formula	space group	case	theory	remark	formation enthalpy [eV]
Zr4CoAg	P4/mmm	neutral V_Ag center, 24-atom cell, from the pure elements	r2SCAN+rVV10	doubtful: it includes the strain energy of another functional's geometry	1.65
Al<sub>4</sub>As<sub>3</sub>Ga<sub>4</sub>P<sub>5</sub>	Pmm2	neutral point defect P<sub>Ga</sub> (site 2 of 4), 32-atom simulation cell, with respect to the elemental phases	MACE-MPA-0+D3(BJ) (machine-learned potential)	-	1.81